Task: estimate the r²SCAN result for V₂Pd₂Pt (space group Cmmm, orthorhombic).
Answer: magnitude of the Pd quadrupole coupling constant 88.4 MHz and highest-frequency Pd NQR line 25.9 MHz

Q: What does r²SCAN give for Hf₂NbIn (space group P4/mmm, tetragonal)?
A: The magnitude of the Nb quadrupole coupling constant is 87.4 MHz, the highest-frequency Nb NQR line is 14.6 MHz, the In-site Vzz is -6.95 ×10²¹ V/m², the In quadrupolar asymmetry parameter ηQ is 0.00, the magnitude of the In quadrupole coupling constant is 130 MHz and the highest-frequency In NQR line is 21.6 MHz.

Q: What does r2SCAN+rVV10 give for RbNaZrTe3 (space group C2/c)?
A: The magnitude of the Na quadrupole coupling constant is 1.07 MHz, the highest-frequency Na NQR line is 0.536 MHz, the Zr-site Vzz is 3.23 ×10²¹ V/m², the Zr quadrupolar asymmetry parameter ηQ is 0.90, the magnitude of the Zr quadrupole coupling constant is 13.7 MHz and the highest-frequency Zr NQR line is 3.70 MHz.

Task: estimate the r²SCAN result for Mg₃Zn₂Al (space group Fd3̄m, cubic).
Answer: magnitude of the Zn quadrupole coupling constant 5.16 MHz, highest-frequency Zn NQR line 1.55 MHz, Al-site Vzz -1.23 ×10²¹ V/m², Al quadrupolar asymmetry parameter ηQ 0.00, magnitude of the Al quadrupole coupling constant 4.34 MHz and highest-frequency Al NQR line 1.30 MHz